Computed values

| crystal | space group | case | theory | remark | shortest interatomic contact [angstrom] |
|---|---|---|---|---|---|
| FeTi2S2Se2 | C2/m | - | GGA-PBEsol | - | 2.284 |
| MnFeGe2 | P21 | - | GGA-PBE | - | 2.365 |
| YScAlN3 | C2/m | - | GGA-PBE | - | 2.029 |
| ZnP2O6 | C2/c | - | GGA-PBE | - | 1.503 |
| SnGeO4 | P21/c | - | GGA-PBE | - | 1.885 |
| baddeleyite-type TiO2 | P21/c | - | r²SCAN | - | 1.877 |
| FeCo4 | C2/m | - | GGA-PBEsol | - | 2.439 |
| ordered In0.6Al0.4P0.2As0.8 | Cm | - | GGA-PBE | - | 2.384 |
| ordered In0.5Ga0.5N | Cm | - | GGA-PBEsol | - | 1.930 |
| Bi4S3Te3 | Cm | - | GGA-PBEsol | - | 2.750 |
| KSbS2 | C2/c | - | r²SCAN | - | 2.441 |
| NbReSi4 | C2/m | - | GGA-PBE | - | 2.631 |
| GeCSi6 | Cm | - | GGA-PBE | - | 1.917 |
| La2FeO2S2 | C2/m | - | GGA-PBEsol | - | 1.915 |
| CuAl3 | C2/m | - | GGA-PBEsol | - | 2.638 |
| Ru3RhCo2Al6 | P2/m | - | GGA-PBEsol | - | 2.478 |
| LaTaO4 | C2/m | - | GGA-PBEsol | - | 1.851 |
| In4AlP3Sb2 | Cm | - | GGA-PBEsol | - | 2.374 |
| PtPdSi | C2/m | - | GGA-PBEsol | - | 2.439 |
| CdPbO2 | P21/m | - | GGA-PBEsol | - | 2.169 |
| AlNO4 | P21 | - | GGA-PBEsol | - | 1.352 |
| CoNiGeSi | P21/m | - | GGA-PBE | - | 2.292 |
| HfTiO4 | P21/c | - | GGA-PBE | - | 1.957 |
| Na | Pm-3n | (001) surface, 7.5 Å film | GGA-PBE | doubtful | 3.312 |
| W2MoSi6 | C2/m | - | GGA-PBE | - | 2.604 |
| RuNiGe2 | P21 | - | GGA-PBEsol | - | 2.411 |
| ZnSiS3 | Cc | - | GGA-PBEsol | - | 2.049 |
| PdSeS | P21/c | - | GGA-PBEsol | - | 2.110 |
| Al2B3P5 | Cm | - | GGA-PBEsol | - | 1.948 |
| NiCu5 | C2/m | - | GGA-PBEsol | - | 2.493 |
| ordered Zr0.5Ti0.5Si2 | P2/c | - | r²SCAN | - | 2.520 |
| InGaAlP3 | Cm | - | GGA-PBE | - | 2.377 |